First-principles data

* Tl3LaPu2S6 (space group C2/m): r2SCAN+rVV10 mean Bader charge (Tl) 0.59 e, mean Bader charge (La) 1.90 e, mean Bader charge (Pu) 1.81 e, mean Bader charge (S) -1.22 e
* tetragonal Al₄Ni₁₅As (space group P4/mmm, #123): r2SCAN meta-GGA formation energy -0.37 eV per atom
* orthorhombic YNbO₈Se₂ (space group Cmce, #64): r2SCAN meta-GGA nearest neighbours (Se–O) 1.71 Å, nearest neighbours (Nb–O) 1.80 Å, nearest neighbours (Y–O) 2.33 Å
* AcCuSb2 (space group P4/nmm): r2SCAN+rVV10 unscreened plasma energy of free electrons 4.73 eV, least unscreened plasma energy over polarisations 0.94 eV, lowest plasmon 13.39 eV, sunlight absorbed by an opaque piece 50 %, daylight through a 10 nm film 35 %, width of hyperbolic range 0.99 eV
* AcMgPuO6 (space group P312): r2SCAN meta-GGA magnetisation 0.086 T
* Sr6N3HCl2 (space group P-3m1): r2SCAN meta-GGA r2SCAN gap without the coupling 2.23 eV
* tetragonal Ga₁₀PdCa₂ (space group I4/mmm, #139): r2SCAN meta-GGA volume 19.2 Å³ per atom
* monoclinic CrFeY₂O₆ (space group P2₁/c, #14): HSE06 hybrid DFT sizes of the largest moments within atomic spheres (Fe) 4.02 μB, sizes of the largest moments within atomic spheres (Cr) 2.38 μB
* tetragonal Zn₁₀Rh₁₈FeB₈ (space group P4/mbm, #127): r2SCAN meta-GGA elastic constant (C11) 312 GPa, elastic constant (C12) 172 GPa, elastic constant (C13) 147 GPa, elastic constant (C33) 412 GPa, elastic constant (C44) 87.7 GPa, elastic constant (C66) 79.2 GPa
* Cs3RbCr2O8 (space group P-3m1): r2SCAN meta-GGA volume 21.1 Å³ per atom
* tetragonal AlFeRh₂ (space group P4/mmm, #123): r2SCAN meta-GGA interband ε2 (3 eV) 22, interband ε2 (5 eV) 6.0
* monoclinic Pd₄La₃Ca₂ (space group P2₁/c, #14): r2SCAN meta-GGA electrons per atom (filled shells, La 5d) 2.3, band centre from the Fermi level (filled shells, La 5d) -2.11 eV, electrons per atom (filled shells, La 4f) 0.2, band centre from the Fermi level (filled shells, La 4f) -2.37 eV, electrons per atom (filled shells, Pd 4d) 9.3, band centre from the Fermi level (filled shells, Pd 4d) -3.28 eV
* monoclinic Rh₂Sc₃Ge₄ (space group C2/m, #12): r2SCAN meta-GGA permittivity at 633 nm (ε1) 4.3, permittivity at 633 nm (ε2) 21
* LaCr2P2 (space group I4/mmm): r2SCAN meta-GGA volume 18.1 Å³ per atom
* Cs2AgBiBr6 (space group Fm-3m): r2SCAN+rVV10 mean Bader basin volume (Cs) 41.1 Å³, mean Bader basin volume (Ag) 18.7 Å³, mean Bader basin volume (Bi) 21.5 Å³, mean Bader basin volume (Br) 38.7 Å³
* hexagonal Al₃IrMg₃Ge₂ (space group P-62m, #189): r2SCAN meta-GGA states at the Fermi level per eV per atom of its element (Ir 5d) 0.25, states at the Fermi level per eV per atom of its element (Al 3p) 0.40, states at the Fermi level per eV per atom of its element (Ge 4s) 0.028, states at the Fermi level per eV per atom of its element (Ge 4p) 0.77